Calculated properties

Formula & Case & Theory & Remark & Result \\
\hline
O vacancy with added H and F near the interface of amorphous SiO2 on amorphous InGaZnO4 & 1.2 Å into the amorphous InGaZnO4 from interface 2 & hybrid DFT (HSE06) & one site in one model & net spin magnetic moment in charge state +1 1 μB; largest atomic Hirshfeld spin population, on In, charge state +1 0.11 μB \\
substitutional Sb at the Si site near the interface between SiO2 and the polar faces of 4H-SiC & 1.3 Å into the 4H-SiC from interface 2, the C face, (000-1), of 4H-SiC against SiO2, at a site bonded to 4 C & hybrid DFT (HSE06) & one site in one model & net spin magnetic moment in charge state +1 0.00 μB; nearest-neighbour distance of the Sb atom (Sb–C), q = +1 2.045 Å; IAO charge of the Sb atom, charge state +1 1.46 e \\